MgTi2Mo [P4/mmm] by optB88-vdW => E_form -0.04 eV atom⁻¹
HgZn7Te8 [P3m1] by PET-MAD-S 1.6 (machine-learned potential) => E_form -0.54 eV atom⁻¹
Ti2NiPd [P4mm] by PET-OMat-S (machine-learned potential) => E_form -0.41 eV atom⁻¹
LaFe2Ga2 [I4/mmm] by MACE-MPA-0 (machine-learned potential) => E_form -0.25 eV atom⁻¹
Pb2CdSnTe4 [P4mm] by optPBE-vdW => E_form -0.35 eV atom⁻¹
LaTiPt2Zn [I-4m2] by HSE => E_form -0.94 eV atom⁻¹
Co2Ge2Si [P-3m1] by MS2 => E_form -0.19 eV atom⁻¹
ordered Mn2FeGe0.5Si0.5 [P-4m2] by GGA-PBEsol (remark: doubtful) => E_form -0.31 eV atom⁻¹
Ba6ZrO8 [Fm-3m] by GGA-PBEsol => E_form -2.83 eV atom⁻¹
V2Te [P4/nmm] by HSE06+D3(BJ) => E_form -0.24 eV atom⁻¹
ordered In0.2Ga0.6Al0.2N [R3m] by r²SCAN => E_form -0.66 eV atom⁻¹
ScIn2S4 [Imma] by HSE => E_form -1.10 eV atom⁻¹
Rh3CoGa2 [P2/m] by optPBE-vdW => E_form -0.38 eV atom⁻¹
Na2CaMgAs2 [P-4m2] by GGA-PBEsol => E_form -0.67 eV atom⁻¹
AlPSe4 [I-4] by GGA-PBEsol => E_form -0.35 eV atom⁻¹
CaAl2S4 [I422] by rSCAN (remark: doubtful: it includes the strain energy of another functional's geometry) => E_form -1.62 eV atom⁻¹